r2SCAN+rVV10 run on Ni2Nb (space group #139), (001) facet, t_film = 11.7 Å (remark: doubtful: the average over energy may be far from the value at the Fermi level itself, and can even change the other way) finished: DOS near EF (about ±0.2 eV) = 0.733 states/eV per atom